1. ordered CaTe0.8S0.2 (Immm, #71), negative charge carriers (e⁻): HSE06+SOC Seebeck coefficient at 300 K (doping 1e+18 per cm³) -485 μV/K, Seebeck coefficient at 300 K (doping 1e+19 per cm³) -290 μV/K, Seebeck coefficient at 300 K (doping 1e+20 per cm³) -113 μV/K, Seebeck coefficient at 300 K (doping 1e+21 per cm³) -31 μV/K
2. Sr3Sn2O7 (Cmcm, #63), mobile holes (h⁺): r²SCAN+SOC (remark: The holes are so heavy that they may hop rather than move in bands, which the calculation assumes) Seebeck coefficient at 300 K (doping 1e+18 per cm³) 761 μV/K, Seebeck coefficient at 300 K (doping 1e+19 per cm³) 563 μV/K, Seebeck coefficient at 300 K (doping 1e+20 per cm³) 365 μV/K, Seebeck coefficient at 300 K (doping 1e+21 per cm³) 170 μV/K
3. Hg2P3Cl (C2/c), holes: HSE06+SOC Seebeck coefficient at 300 K (doping 1e+18 per cm³) 487 μV/K, Seebeck coefficient at 300 K (doping 1e+19 per cm³) 292 μV/K, Seebeck coefficient at 300 K (doping 1e+20 per cm³) 124 μV/K, Seebeck coefficient at 300 K (doping 1e+21 per cm³) 41 μV/K
4. V2Te2O9 (Fdd2), electrons: HSE06+SOC (remark: The electrons are so heavy that they may hop rather than move in bands, which the calculation assumes) Seebeck coefficient at 300 K (doping 1e+18 per cm³) -729 μV/K, Seebeck coefficient at 300 K (doping 1e+19 per cm³) -531 μV/K, Seebeck coefficient at 300 K (doping 1e+20 per cm³) -332 μV/K, Seebeck coefficient at 300 K (doping 1e+21 per cm³) -134 μV/K